First-principles data

Formula	Space group	Method	Maximum co-polarised NLO coefficient d in the static limit [pm/V]	Static powder d_eff [pm/V]
KH2Cl3	Pmmn	the static χ⁽²⁾, static, by perturbation theory	0.00	0.00
beta-lithium orthophosphate	Pmn2₁	r2SCAN, static, by perturbation theory	0.26	0.17
Bi4Ti3O12	Cc	r2SCAN, static, by perturbation theory	16.16	7.74
SbB5As4O20	I-4	r2SCAN, static, by perturbation theory	4.21	3.08
C2 O10 S1 Y2	C2/c	the static χ⁽²⁾, static, by perturbation theory	0.00	0.00